Computed values

Task: estimate the HSE06+D3 result for a freestanding sheet of SnMgSi<sub>2</sub>O<sub>6</sub> [R3] (1-layer slab).
Answer: computed smallest direct gap 4.844 eV

Q: What does HSE12s give for the (0001) surface of trigonal Na3InCl6 [P-31c] (6.2 Å film)?
A: The computed smallest direct gap is 5.668 eV.

Task: estimate the DFT-HSE06 result for the (010) facet of Sn<sub>2</sub>CaS<sub>5</sub> [P-1] (12.8 Å thick film).
Answer: computed smallest direct gap 1.840 eV

Q: What does HISS+SOC give for Sn<sub>6</sub>Ru<sub>4</sub>Ce [I-42m] (remark: doubtful: the gap is so narrow that the bands may be crossed or inverted)?
A: The computed smallest direct gap is 0.185 eV.

Q: What does HISS give for a film, in (100) orientation, of AgBS<sub>2</sub> (~13 Å thick, indexed on the ordered crystal's axes, outermost S replaced by Se)?
A: The computed smallest direct gap is 2.678 eV.

Task: estimate the DFT-HSE06 result for GST124 [Pbam].
Answer: computed smallest direct gap 0.533 eV

Task: estimate the DFT-HSE06 result for the (010) surface of ZnTiN2 [Pna21] (13.0 Å film).
Answer: computed smallest direct gap 3.376 eV

Q: What does DFT-r2SCAN give for the (001) facet of LiPoO<sub>2</sub>Br [P2<sub>1</sub>/m] (21.5 Å thick film)?
A: The computed smallest direct gap is 2.135 eV.

Task: estimate the DFT-HSE06 result for ordered Mg<sub>0.4</sub>Cd<sub>0.6</sub>S<sub>0.8</sub>Se<sub>0.2</sub> [R3m].
Answer: computed smallest direct gap 2.119 eV

Q: What does PBEsol+D3(BJ) give for the (100) facet of lead dioxide [Pnma] (4.1 Å thick film)?
A: The computed smallest direct gap is 0.409 eV.

Task: estimate the HISS result for the (100) facet of Ba<sub>4</sub>SbTe<sub>2</sub>Br [I4/mmm] (6.9 Å thick film).
Answer: computed smallest direct gap 1.711 eV

Q: What does r2SCAN+rVV10 give for a freestanding sheet of arsenic triselenide [C2/m] (1-layer slab)?
A: The computed smallest direct gap is 1.046 eV.
Experimentally, bulk As2Se3 (phase not stated) has a smallest direct gap of 2.2 eV (single crystal, optical absorption and photoconduction).